an M-phase (P21/c) ZrO2 (100) film with 6 layers of metal ions and vacuum on both sides (with 1 × (O replaced by NH) on each face per 28 Å² cell) was studied in PBEsol on r2SCAN+rVV10 geometries (remark: not checked against measurements), where its γ_surf (mean of both faces, relative to the crystal and free NH3 and H2O at 0 K) equals 2.2 J/m2, its energy with respect to the bulk monoclinic (P21/c) phase and isolated NH3 and H2O molecules at 0 K equals 630.5 meV per cation and its reaction energy ΔE per replacement of O with NH on the pristine film, consuming NH3 and releasing H2O (negative if favourable) equals 1.022 eV. Within LDA on r2SCAN+rVV10 geometries, a free-standing (-111) film of 5 cation layers cut from monoclinic (P21/c) Hf0.5Zr0.5O2 (Hf and Zr in alternate planes, with 4 HF taken up on each face per 44 Å² cell) (remark: not checked against measurements) is found to have a γ_surf (mean of both faces, relative to the crystal and free HF at 0 K) of -1.3 J/m2, a ΔE vs. bulk m-phase (P21/c) and free HF at 0 K of -364.7 meV per cation and a mean HF uptake energy per molecule, relative to the adsorbate-free film (negative if downhill) of -1.832 eV.